[r²SCAN] AlInPAs [Pmm2, #25], +0.75% uniaxial strain along [001] (remark: without LO-TO splitting): highest optical phonon frequency at Γ = 414 cm^-1